DFT results

bare Co(0001), reaction Ru(EtCp)2 → C14H17Ru* + H* (by C-H scission; Ru(EtCp)2 = bis(ethylcyclopentadienyl)ruthenium) at a full inhibitor layer of ethanol (bound by EtOH → C2H5O* + ½ H2; 5.4 per nm²), 1.47 nm² cell by rev-vdW-DF2//r2SCAN+rVV10 (remark: not checked against measurements; a product has no bond to the surface, and might desorb; the inhibitors move aside, over an unknown barrier) => reaction energy (from the separated reactants to the adsorbed products) 1.60 eV
the reaction CH3CHCH2* → CH2CHCH2* + H* on Ir(111) by r2SCAN+rVV10//rev-vdW-DF2 (remark: not checked against measurements) => reaction energy (each species adsorbed separately) -0.53 eV
OH-terminated amorphous Al2O3 (7.2 OH nm⁻²), reaction FC6H4NH2* → FC6H4NH2 at a full inhibitor layer of FC6H4NH2 (bound by FC6H4NH2 + OH* → C6H5NF* + H2O; 3.6 per nm²), A = 1.11 nm² per cell by optB88-vdW//r2SCAN+rVV10 (remark: r2SCAN+rVV10 missed its lab check on layers' densities and losses; one patch of a glass that a learned potential made; the slab has a lower form) => reaction energy (to the separated products) 1.52 eV
reaction C2H5* → CH3CH* + H* on Si-terminated ZrSi2(021) (axes c < a < b) by rev-vdW-DF2 (remark: not checked against measurements) => reaction energy (each species adsorbed separately) 0.34 eV
surface reaction CH3NH2_ads → CH3_ads + NH2_ads over Mo(321) by r2SCAN+rVV10//rev-vdW-DF2 (remark: not checked against measurements) => reaction energy (each species adsorbed separately) -2.00 eV
the reaction AlH(iPr-amd)* → AlH* + iPr-amd* on Al/Co-terminated CoAl(110), iPr-amd: N,N'-diisopropylacetamidinate by RPBE//rev-vdW-DF2 (remark: this method puts whole depositions too far uphill) => reaction energy (each species adsorbed separately) 2.16 eV
mono-H-terminated Si(100)-(2×1) (one H bonded to each dimer atom), etch step H(g) → H (on the site's own Si), with the surface's Ge-Si (the named bond) parted (the first reaction of H• near the Si-Ge back bond of (*Ge)(*Si)(*SiH)SiH; Ge in place of one of the site's Si neighbours), surface area of 1.18 nm² per cell by HSE06-D3(BJ)//r2SCAN+rVV10 with a CCSD(T) cluster correction (remark: not checked against measurements) => reaction energy (from the separated reactants to the product) -1.04 eV
β-Si3N4(0001) with 6.0 Si-H and 6.0 NH per nm², reaction N-H* + HfCl4 → N-HfCl3* + HCl, 1.50 nm² cell by ωB97M-V//r2SCAN+rVV10 (remark: not checked against measurements; the gaseous product is hardly bound there) => reaction energy (from the separated reactants to the adsorbed products) 0.72 eV
the reaction TiI* + H* → Ti* + HI* on Al-terminated Al3Ti(110) by r2SCAN+rVV10//rev-vdW-DF2 (remark: this method puts whole depositions too far uphill) => reaction energy (each species adsorbed separately) 2.42 eV
hydroxylated m-ZrO2(-111) with 4.5 bridging OH groups per nm², reaction O-H* + HfCl4 → O-HfCl3* + HCl (first ligand exchange), A = 1.33 nm² per surface cell by rev-vdW-DF2//r2SCAN+rVV10 (remark: not checked against measurements) => reaction energy (from the separated reactants to the separated products) -1.62 eV, reaction energy (from the separated reactants to the adsorbed products, before desorption) -2.22 eV, desorption energy of the gaseous product 0.60 eV
CH3NH2* → CH2NH2* + H* on the Al-terminated θ-CuAl2(001) surface by RPBE//rev-vdW-DF2 (remark: not checked against measurements) => reaction energy (each species adsorbed separately) 0.36 eV
the reaction NH2* → NH* + H* on Al-terminated Al3Ta(110) by r2SCAN+rVV10//rev-vdW-DF2 (remark: not checked against measurements) => reaction energy (each species adsorbed separately) 0.40 eV